| Formula | Symmetry | System | Method | Result |
|---|---|---|---|---|
| AuIn2Sb2 | P2/c | - | PBE+D3(BJ) | average DOS within approximately ±0.2 eV of the Fermi level 0.363 states/eV per atom |
| antimony telluride | Pnma | 2D form, 1 layer | HSE06@PBE | calculated E_g (direct) 1.207 eV |